Computed values

Al5InN6 in P31m, no. 157, +1.5% biaxial strain parallel to (0001)
functional: PBEsol+D3(BJ)
energy relative to the unstrained cell: 6.127 meV/atom
mean in-plane stress, positive in tension: 5.942 GPa

spinel MgGa2O4, biaxially strained by +4.5% in the (001) plane, cell otherwise fixed
functional: revPBE
energy relative to the unstrained cell: 40.82 meV/atom
mean in-plane stress, positive in tension: 11.60 GPa

chalcopyrite CuInSe2 in I-42d, no. 122, -0.75% biaxial strain parallel to (001)
functional: DFT (PBEsol)
energy relative to the unstrained cell: 0.528 meV/atom
mean in-plane stress, positive in tension: -0.478 GPa

HfTi3Si4 in Pm, no. 6, +3% uniaxial deformation along [010], cell otherwise fixed
functional: PET-OMat-S (machine-learned potential)
energy relative to the unstrained cell: 10.35 meV/atom
uniaxial stress, positive in tension: 6.874 GPa

anatase-type ZrO2, -1.5% strain applied along the [001] axis
functional: MACE-MPA-0 (machine-learned potential)
energy relative to the unstrained cell: 1.301 meV/atom
uniaxial stress, positive in tension: -1.864 GPa

Hf4ZrN5 in R-3m, no. 166, +2% biaxial strain parallel to (010)
functional: PET-OMAD-S (machine-learned potential)
energy relative to the unstrained cell: 13.47 meV/atom
mean in-plane stress, positive in tension: 9.049 GPa

Ba3TiO5 in I4/mcm, no. 140, +1% biaxial strain parallel to (110)
functional: DFT (PBE)
energy relative to the unstrained cell: 1.184 meV/atom
mean in-plane stress, positive in tension: 1.161 GPa

InGaAlP3 in P3m1, no. 156, -2% biaxial strain parallel to (0001)
functional: GFN1-xTB (tight binding)
energy relative to the unstrained cell: 8.582 meV/atom
mean in-plane stress, positive in tension: -3.029 GPa

Ga5AlAs6 in Cm, no. 8, +1.6% uniaxial deformation along [001], cell otherwise fixed
functional: SevenNet-0 (machine-learned potential)
energy relative to the unstrained cell: 1.858 meV/atom
uniaxial stress, positive in tension: 1.546 GPa

2H-CuInO2, [11-20], [0001] shear strain component = +3.6%
functional: vdW-DF-cx
energy relative to the unstrained cell: 0.680 meV/atom
shear stress: 0.437 GPa

Mn2P2S3Te3, 2D sheet, isotropic in-plane strain of +4%
functional: SevenNet-0 (machine-learned potential)
energy relative to the unstrained cell: 14.88 meV/atom
mean in-plane stress, positive in tension: 1.590 N/m

GaAl3Sb2As2 in Pm, no. 6, +2% uniaxial deformation along [010], cell otherwise fixed
functional: PET-OMat-S (machine-learned potential)
energy relative to the unstrained cell: 3.140 meV/atom
uniaxial stress, positive in tension: 1.857 GPa

Ca2SrTi3O9 in Amm2, no. 38, -4.5% uniaxial deformation along [100], cell otherwise fixed
functional: rigid-ion Morse (force field)
remark: doubtful
energy relative to the unstrained cell: 23.92 meV/atom
uniaxial stress, positive in tension: -15.85 GPa

ZrW2MoN4 in P2/m, no. 10, -0.8% strain applied along the [100] axis
functional: DFT (PBEsol)
energy relative to the unstrained cell: 0.930 meV/atom
uniaxial stress, positive in tension: -3.486 GPa

cubic BaTiO3 in Pm-3m, no. 221, biaxially strained by -4.5% in the (110) plane, cell otherwise fixed
functional: DFT (PBE)
energy relative to the unstrained cell: 77.37 meV/atom
mean in-plane stress, positive in tension: -23.60 GPa

LiLaPbP2 in Pmmm, no. 47, biaxially strained by -2.25% in the (001) plane, cell otherwise fixed
functional: PET-OMat-S (machine-learned potential)
energy relative to the unstrained cell: 11.23 meV/atom
mean in-plane stress, positive in tension: -3.781 GPa

V2STe2 in P-6m2, no. 187, [1-100], [11-20] shear strain component = +5.4%
functional: PET-OMat-S (machine-learned potential)
energy relative to the unstrained cell: 2.423 meV/atom
shear stress: 0.738 GPa

MgZn4O5 in C2/m, no. 12, +2.25% uniaxial deformation along [001], cell otherwise fixed
functional: rigid-ion Morse (force field)
energy relative to the unstrained cell: 4.854 meV/atom
uniaxial stress, positive in tension: 7.480 GPa

BeZn3S4 in P3m1, -2% biaxial strain in the (11-20) plane
functional: PET-OMat-S (machine-learned potential)
energy relative to the unstrained cell: 6.899 meV/atom
mean in-plane stress, positive in tension: -2.912 GPa

GeSe, 2D sheet, isotropic in-plane strain of +1.5%
functional: DFT-LDA
energy relative to the unstrained cell: 3.814 meV/atom
mean in-plane stress, positive in tension: 1.034 N/m

Cd5S3Se2 in R3m, no. 160, +1% biaxial strain parallel to (0001)
functional: Stillinger-Weber (force field)
energy relative to the unstrained cell: 2.034 meV/atom
mean in-plane stress, positive in tension: 1.239 GPa

Au2PdIn3Sn6 in Cm, -1.5% biaxial strain in the (100) plane
functional: PET-OMAD-S (machine-learned potential)
energy relative to the unstrained cell: 2.114 meV/atom
mean in-plane stress, positive in tension: -0.903 GPa

TaNbO5 in Pmn21, +3% uniaxial strain along [001], other dimensions held
functional: PET-MAD-S 1.6 (machine-learned potential)
energy relative to the unstrained cell: 11.59 meV/atom
uniaxial stress, positive in tension: 8.623 GPa

W2MoO9 in Cmmm, +3% biaxial strain in the (001) plane
functional: PET-OMat-S (machine-learned potential)
energy relative to the unstrained cell: 34.99 meV/atom
mean in-plane stress, positive in tension: 11.36 GPa

Ba3Ti2SnO9 in Pmm2, no. 25, +1.6% uniaxial deformation along [100], cell otherwise fixed
functional: SevenNet-0 (machine-learned potential)
energy relative to the unstrained cell: 2.661 meV/atom
uniaxial stress, positive in tension: 3.740 GPa

Ge3Si5 in Amm2, no. 38, +4.5% biaxial strain parallel to (001)
functional: GFN1-xTB (tight binding)
energy relative to the unstrained cell: 31.02 meV/atom
mean in-plane stress, positive in tension: 4.546 GPa

NiSnSe in P213, -3% biaxial strain in the (111) plane, other dimensions held
functional: PET-MAD-S 1.6 (machine-learned potential)
energy relative to the unstrained cell: 26.00 meV/atom
mean in-plane stress, positive in tension: -8.042 GPa

ScMnCo in Imma, +3.38% shear strain between [010] and [001]
functional: PET-OMat-S (machine-learned potential)
remark: not the ground state
energy relative to the unstrained cell: 3.286 meV/atom
shear stress: 2.235 GPa

MgZn4S5 in R3m, no. 160, -1.2% strain applied along the [11-20] axis
functional: DFT (r2SCAN)
energy relative to the unstrained cell: 0.850 meV/atom
uniaxial stress, positive in tension: -1.091 GPa

Sc2PbSnO6 in R3, no. 146, [1-100], [11-20] shear strain component = +2.25%
functional: MACE-MPA-0 (machine-learned potential)
energy relative to the unstrained cell: 1.237 meV/atom
shear stress: 1.307 GPa

Pb2SnTiO6 in P4mm, no. 99, biaxially strained by +2% in the (001) plane, cell otherwise fixed
functional: MACE-MPA-0 (machine-learned potential)
energy relative to the unstrained cell: 9.143 meV/atom
mean in-plane stress, positive in tension: 5.007 GPa

ZnO, +0.75% biaxial strain parallel to (0001)
functional: Tersoff (force field)
energy relative to the unstrained cell: 0.911 meV/atom
mean in-plane stress, positive in tension: 1.651 GPa